Calculated properties

When BeMg2Se2Te [P3m1] is calculated with DFT-PBEsol, the enthalpy of formation is -0.9 eV per atom.

We ran DFT (r2SCAN) on V2TiReS8 [Amm2] (remark: doubtful: it includes the strain energy of another functional's geometry) and found that its enthalpy of formation is -1.0 eV per atom.

When NpSi2 [C2/c] is calculated with DFT-PBEsol, the enthalpy of formation is -0.2 eV per atom.

We ran r2SCAN+rVV10 on VSn3S2Se6 [P2/m] and found that its enthalpy of formation is -0.5 eV per atom.

When Ca5Sc3 [Cmmm] is calculated with DFT (LDA) (remark: doubtful: it includes the strain energy of another functional's geometry), the enthalpy of formation is 0.3 eV per atom.

We ran WC on HgCdSeTe [P-4m2] (remark: doubtful: it includes the strain energy of another functional's geometry) and found that its enthalpy of formation is -0.3 eV per atom.

We ran hybrid DFT (HSE06) on Sc5Bi [Cmmm] (remark: doubtful: it includes the strain energy of another functional's geometry) and found that its enthalpy of formation is -0.2 eV per atom.

When Y2ZnPtO6 [C2/m] is calculated with MS2 (remark: doubtful: it includes the strain energy of another functional's geometry), the enthalpy of formation is -2.2 eV per atom.

When HfRh4Ag2Si [P4/mmm] is calculated with optB88-vdW, the enthalpy of formation is -0.4 eV per atom.

When Sc6In2BN [P4/mmm] is calculated with hybrid DFT (HSE06) (remark: doubtful: it includes the strain energy of another functional's geometry), the enthalpy of formation is -0.9 eV per atom.

We ran hybrid DFT (HSE06) on BaAgNaSe2 [Cmme] and found that its enthalpy of formation is -1.2 eV per atom.

When In2Al3AsP4 [R3m] is calculated with optB88-vdW, the enthalpy of formation is -0.5 eV per atom.

We ran DFT (r2SCAN) on NaSrTiBiO6 [F-43m] and found that its enthalpy of formation is -2.3 eV per atom.

We ran MACE-MPA-0 (machine-learned potential) on Ta3Ti4 [I4/mmm] (remark: doubtful: it relaxed to a cell whose proportions differ from the given one's by over 8%) and found that its enthalpy of formation is 0.1 eV per atom.

We ran DFT (LDA) on La4In3 [R-3] (remark: doubtful: it includes the strain energy of another functional's geometry) and found that its enthalpy of formation is -0.5 eV per atom.

We ran SG4 on ordered In0.8Al0.2Sb [Cm] and found that its enthalpy of formation is 0.0 eV per atom.

We ran PET-OMat-S (machine-learned potential) on TaPtGe [Pnma] and found that its enthalpy of formation is -0.4 eV per atom.

When Ba3Ca2Nb4O15 [P3m1] is calculated with DFT (r2SCAN), the enthalpy of formation is -3.2 eV per atom.

When Cs2SiH6 [Fm-3m] is calculated with GAM, the enthalpy of formation is -0.1 eV per atom.

When Co4PdCu [Cm] is calculated with MACE-MPA-0 (machine-learned potential), the enthalpy of formation is 0.1 eV per atom.

When InNbPt2 [P4/mmm] is calculated with DFT-PBEsol, the enthalpy of formation is -0.5 eV per atom.

We ran SevenNet-0 (machine-learned potential) on RuCo4Ni3 [Pmm2] and found that its enthalpy of formation is 0.1 eV per atom.

When HfZrTi2Pd2 [I4/mmm] (I4/mmm order with 80% unlike pairs) is calculated with SevenNet-0 (machine-learned potential), the enthalpy of formation is -0.5 eV per atom.

When NaLiHgTe2 [I-4m2] is calculated with MS0, the enthalpy of formation is -0.7 eV per atom.